Calculated properties

DyB3O6 (space group C2) by r2SCAN meta-GGA => total (electronic + ionic) dielectric constant 5.8